DFT results

When VIr2Al8 in Immm is calculated with DFT-r2SCAN, the density of states within about 0.4 eV of the Fermi level is 0.174 states/eV per atom.
We ran DFT-HSE06 on an AlIn2Zr3(110) slab in No. 123 (d_slab = 8.7 Å) (remark: doubtful: it includes the strain energy of another functional's geometry) and found that its surface energy is 1.5 J/m².